DFT results

Experimentally, MgF2 (P42/mnm) at ambient pressure has a static permittivity of 5.1 (ceramic, hot-pressed). Within PBEsol, pyrite-type MgF2 (at p = 20 GPa) is found to have a static dielectric constant of 13.1. In the lab, unstrained CdS (wurtzite, zincblende) shows a static permittivity of 8.9 (300 K). zincblende CdS (#216) (-1.5% equibiaxial strain in (111)) was studied in PBE (remark: doubtful), where its static dielectric constant equals 10.2. Zn2SSe (#156) was studied in PBE, where its static dielectric constant equals 10.0. Within PBE+D3(BJ), W2SeTe3 (#156) (-1.6% equibiaxial strain in (0001)) (remark: doubtful) is found to have a static dielectric constant of 17.1.